Compound & Symmetry & Case & Method & Energy of substitution [eV] \\
\hline
TaW$_3$Si$_8$ & No. 69 & As$_\text{Si}$ defect (next to 5 Si, 1 Ta and 4 W), sublattice concentration 1/16 & PET-OMat-S (machine-learned potential) & 0.9 \\